Simulation summary

antipolar orthorhombic (Pbca) ZrO₂ doped with 12.5 cat.% Ti (in-plane cell vectors of the polar phase's (001) plane scaled by +2% biaxial strain, own orientation of lowest energy, one special quasi-random Zr₂₈Ti₄O₆₄ cell) was studied in HSE06 on r²SCAN+rVV10 geometries (remark: not checked against measurements), where its theoretical bandgap (counting any defect levels) equals 4.51 eV. zinc blende ZnO co-doped with 25% Li and 25% Al on the cation sites (0 GPa, Zn₂₄Li₁₂Al₁₂O₄₈ quasirandom supercell, single configuration) was studied in HSE06 on r²SCAN+rVV10 geometries (remark: this method missed its lab check), where its theoretical bandgap (counting any defect levels) equals 2.98 eV. Within HSE06 on r²SCAN+rVV10 geometries, zinc blende GaN with Mg on 25% of the cation sites and Sn on 25% of the cation sites (stress-free, one quasi-random Ga24Mg12Sn12N48 cell) (remark: this method missed its lab check) is found to have a theoretical bandgap (counting any defect levels) of 1.68 eV. Within DFT-PBEsol, HfO₂ + 6.25 at.% Sr + 6.25 at.% W (cation basis), orthorhombic Pbca, antipolar (0 GPa, Hf₂₈Sr₂W₂O₆₄ quasirandom supercell, single configuration) (remark: not checked against measurements) is found to have a theoretical bandgap (counting any defect levels) of 2.32 eV. Within HSE06 on r²SCAN+rVV10 geometries, wurtzite-structure GaN containing 16.7 at.% magnesium and 16.7 at.% titanium relative to total cations ((0001) film, +2% biaxial strain, Ga₃₂Mg₈Ti₈N₄₈ SQS cell, homogeneous polarization switching via the h-BN-like structure) is found to have a theoretical bandgap (at the transition state) of 2.08 eV. Within HSE06 on r²SCAN+rVV10 geometries, polar orthorhombic (Pca21) ZrO₂ with Ga on 6.25% of the cation sites and compensating vacancies on 1.56% of the O sites (in-plane cell vectors of the polar phase's (111) plane scaled by +2% biaxial strain, own orientation of lowest energy, one special quasi-random Zr₃₀Ga₂O₆₃ cell) (remark: not checked against measurements) is found to have a theoretical bandgap (counting any defect levels) of 5.09 eV. Within HSE06 on r²SCAN+rVV10 geometries, polar orthorhombic (Pca21) HfO2 with Al on 12.5% of the cation sites and compensating vacancies on 3.12% of the O sites (clamped to the polar phase's (001) plane at -2% biaxial strain, in its own lowest orientation, one quasi-random Hf28Al4O62 cell) (remark: not checked against measurements) is found to have a theoretical bandgap (counting any defect levels) of 5.46 eV. Within HSE06 on r²SCAN+rVV10 geometries, rock-salt AlN co-doped with 16.7 at.% Ga and 16.7 at.% Gd (cation basis) (0 GPa, Al₃₂Ga₈Gd₈N₄₈ quasirandom supercell, single configuration) (remark: this method missed its lab check; 4f levels left out) is found to have a theoretical bandgap (counting any defect levels) of 3.45 eV. Within DFT-PBEsol, zinc blende AlN co-doped with 12.5% Ga and 12.5% La on the cation sites (0 GPa, Al₃₆Ga₆La₆N₄₈ quasirandom supercell, single configuration) (remark: the same calculation in HSE06 missed its lab check) is found to have a theoretical bandgap (counting any defect levels) of 2.22 eV. Within HSE06 on r²SCAN+rVV10 geometries, wurtzite-structure Al₀.₆₇Sc₀.₃₃N containing 2.08 at.% calcium and 2.08 at.% silicon relative to total cations (stress-free, single Al₃₀Sc₁₆SiCaN₄₈ special quasirandom structure, collective polarization reversal through the hexagonal-BN-like intermediate) is found to have a theoretical bandgap (at the transition state) of 2.96 eV. wurtzite ZnO with Zr on 4.17% of the cation sites and compensating vacancies on 4.17% of the cation sites (stress-free, one quasi-random Zn44Zr2O48 cell) was studied in DFT-r2SCAN (remark: the same calculation in HSE06 missed its lab check), where its theoretical bandgap (counting any defect levels) equals 1.07 eV. polar orthorhombic (Pca21) Hf0.5Zr0.5O2 with Tm on 6.25% of the cation sites and compensating vacancies on 1.56% of the O sites (stress-free, one quasi-random Hf15Zr15Tm2O63 cell) was studied in DFT (LDA) (remark: not checked against measurements; 4f levels left out), where its theoretical bandgap (counting any defect levels) equals 3.35 eV. N-substituted o-Hf₀.₅Zr₀.₅O₂ (Pca2₁, polar) with N on 3.12% of anion sites and compensating vacancies on 1.56% of O sites ((001) thin film, in-plane biaxial strain 0%, one Hf₁₆Zr₁₆O₆₁N₂ quasirandom supercell, homogeneous ferroelectric switching along the polar/spacer layer-exchange path) was studied in HSE06 on r²SCAN+rVV10 geometries, where its theoretical bandgap (at the transition state) equals 4.45 eV. Within HSE06 on r²SCAN+rVV10 geometries, vacancy-compensated Na-doped ZrO₂ (monoclinic, P21/c) with 6.25% Na on cation sites and 4.69% vacancies on O sites (0 GPa, Zr₃₀Na₂O₆₁ quasirandom supercell, single configuration) (remark: not checked against measurements) is found to have a theoretical bandgap (counting any defect levels) of 5.10 eV. Within DFT-PBEsol, a two-dimensional NbOBr₂ monolayer with the NbOI₂-type lattice (-1% in-plane biaxial strain, relaxed starting from a polar phase) (remark: not checked against measurements) is found to have a theoretical bandgap of 0.77 eV. Within DFT-r2SCAN, rock salt Al0.67Sc0.33N with P on 2.08% of the anion sites (0 GPa, Al₃₂Sc₁₆PN₄₇ quasirandom supercell, single configuration) (remark: the same calculation in HSE06 missed its lab check) is found to have a theoretical bandgap (counting any defect levels) of 1.64 eV. non-polar orthorhombic (Pbcn) HfO2 with Si on 3.12% of the cation sites and Ce on 3.12% of the cation sites (stress-free, one quasi-random Hf30SiCeO64 cell) was studied in HSE06 on r²SCAN+rVV10 geometries (remark: not checked against measurements), where its theoretical bandgap (counting any defect levels) equals 4.25 eV. Within HSE06 on r²SCAN+rVV10 geometries, wurtzite AlN with B on 12.5% of the cation sites and Gd on 12.5% of the cation sites (stress-free, one quasi-random Al36B6Gd6N48 cell, uniform polarization reversal through the layered hexagonal structure) (remark: 4f levels left out) is found to have a theoretical bandgap (at the transition state) of 3.33 eV. polar orthorhombic (Pca21) Hf0.5Zr0.5O2 with Sr on 3.12% of the cation sites and compensating vacancies on 1.56% of the O sites ((001) film at +3% biaxial strain, one quasi-random Zr16Hf15SrO63 cell, uniform polarization reversal with the polar and spacer layers swapping roles) was studied in HSE06 on r²SCAN+rVV10 geometries, where its theoretical bandgap (at the transition state) equals 5.08 eV. a (111)-oriented BaTiO₃/BaSnO₃ perovskite superlattice (alternating 3 and 1 cation planes, zero stress, space group C2) was studied in DD-PBE0 on r²SCAN+rVV10 geometries (remark: not checked against measurements), where its theoretical bandgap equals 3.95 eV. Within DFT-HSE06, calcium-doped wurtzite ZnS (33.3% of cation sites) (0 GPa, Zn₃₂Ca₁₆S₄₈ quasirandom supercell, single configuration) (remark: this method missed its lab check) is found to have a theoretical bandgap (counting any defect levels) of 3.36 eV. Within DFT-r2SCAN, Sn-doped t-HfO₂ (P42/nmc, 6.25% Sn on cation sites) (in-plane cell vectors of the polar phase's (001) plane scaled by 0% biaxial strain, own orientation of lowest energy, one special quasi-random Hf₃₀Sn₂O₆₄ cell) (remark: not checked against measurements; the tetragonal cell is distorted, and is tetragonal only on average) is found to have a theoretical bandgap (counting any defect levels) of 4.82 eV. Within HSE06 on r²SCAN+rVV10 geometries, antipolar orthorhombic (Pbca) ZrO2 with Nd on 6.25% of the cation sites and compensating vacancies on 1.56% of the O sites (clamped to the polar phase's (111) plane at -2% biaxial strain, in its own lowest orientation, one quasi-random Zr30Nd2O63 cell) (remark: not checked against measurements; 4f levels left out) is found to have a theoretical bandgap (counting any defect levels) of 4.80 eV. Within HSE06 on r²SCAN+rVV10 geometries, wurtzite-structure Al₀.₆₇Sc₀.₃₃N containing 8.33 at.% zinc and 8.33 at.% titanium relative to total cations (stress-free, single Al₂₄Sc₁₆Ti₄Zn₄N₄₈ special quasirandom structure, collective polarization reversal through the hexagonal-BN-like intermediate) is found to have a theoretical bandgap (at the transition state) of 1.99 eV.